{"formula": "ZnGaNO", "sg": "Pmc2₁, #26", "case": "in the ZnAlNO lattice", "xc": "HSE06 hybrid DFT", "calculated E_gap [eV]": 2.9}
{"formula": "SnSiO₄", "sg": "Cmmm, #65", "case": "+3% (010) biaxial strain, out-of-plane dimension fixed", "xc": "OFR2", "calculated E_gap [eV]": 1.4}
{"formula": "K₂HSI", "sg": "P2₁/m, #11", "xc": "GGA-PBEsol", "calculated E_gap [eV]": 3.4}
{"formula": "Mg₂Pb₂SnS₅", "sg": "R3m, #160", "case": "ε_[0001] = -2.4%, uniaxial", "xc": "HSE06 hybrid DFT", "calculated E_gap [eV]": 0.9}
{"formula": "Pt₆CdAg₃", "sg": "Pm, #6", "xc": "HSE06 hybrid DFT", "calculated E_gap [eV]": 0.0}
{"formula": "Ag2AlGaO4", "sg": "P-6m2", "case": "2 + 2 superlattice", "xc": "HSE06 hybrid DFT", "calculated E_gap [eV]": 2.4}
{"formula": "TaZrVN₃", "sg": "P3, #143", "case": "in the TaNbVN₃ lattice", "xc": "PBEsol+DMFT", "calculated E_gap [eV]": 0.0}
{"formula": "O", "sg": "P4₂/mnm, #136", "case": "P = 3 GPa", "xc": "HSE06+D3", "calculated E_gap [eV]": 3.2}
{"formula": "Sr₃ZnAl₃Si₂", "sg": "P-62m, #189", "xc": "revTPSS", "calculated E_gap [eV]": 0.0}
{"formula": "YFe2Ga2C", "sg": "P4/mmm", "case": "+3% biaxial strain in the (001) plane", "xc": "HSE06 hybrid DFT", "calculated E_gap [eV]": 0.0}
{"formula": "NbMoAgAl5", "sg": "Pmm2", "xc": "WC", "calculated E_gap [eV]": 0.0}
{"formula": "2H-WSe₂", "case": "biaxial ε∥ = +0.75%, (0001) plane", "xc": "vdW-DF-cx", "calculated E_gap [eV]": 1.0, "experiment": "unstrained WSe2 (2H, P63/mmc): band gap = 1.2 eV (bulk, indirect)"}
{"formula": "Co₂P₂SeS", "sg": "P2₁, #4", "xc": "HSE06 hybrid DFT", "calculated E_gap [eV]": 1.8}
{"formula": "MoRh2Zn", "sg": "P4/mmm", "xc": "rMS-RPBEl", "calculated E_gap [eV]": 0.0}
{"formula": "PdNiGeSi", "sg": "Pmc2₁, #26", "xc": "HSE06 hybrid DFT", "calculated E_gap [eV]": 0.0}
{"formula": "BaAg₂As₂", "sg": "I4/mmm, #139", "case": "in the BaAg₂Si₂ lattice", "xc": "PBEsol+D3(BJ)", "calculated E_gap [eV]": 0.0}